Simulation summary

With RPBE ΔSCF on r²SCAN+rVV10 geometries, we obtain for a surface Ni atom (bonded to 4 Si, and to C and Ga of the adsorbate; 0.5 Å above the adsorbate-free surface's top heavy atom) beside intact adsorbed GaMe3 on bare NiSi(010), in the setting Pnma, whose b is the shortest axis (coverage 0.89 per nm²) (remark: its lab check passed, but had no case like this; the thin slab distorts; the surface is metastable, as it has a lower form; at best metastable, as a reacted form is lower) a ΔBE(Ni 2p3/2) vs. the substrate peak of -0.66 eV.
With PBEsol ΔSCF on r²SCAN+rVV10 geometries, we obtain for a Ni atom (in C3NiO3; bonded to 3 C, and to 3 Ru of the surface) of the adsorbed product of the step Ni(CO)4 → Ni(CO)3* + CO* on adsorbate-free Ru (0001) facet (coverage 0.99 per nm²) (remark: not checked against measurements; the product may have lower forms; less sure for a transition metal in a compound) a nickel 2p3/2 core-electron binding energy shift (ΔCEBE) from Ni bonded to 4 C in gaseous Ni(CO)4, after addition of the work function of the surface without adsorbate of -3.94 eV.